First-principles data

compound; symmetry; case; theory; result
NaLiTa2O6; R3; -4.5% uniaxial strain along [11-20]; DFT-PBEsol; calculated smallest direct gap 3.259 eV
monoclinic Fe₅Ni₂; C2/m; -; MACE-MPA-0 (machine-learned potential); mean atomic volume 11.6 Å3/atom